orthorhombic AuMgCa (Pnma) | DFT (r2SCAN) | volume 23.5 Å³/atom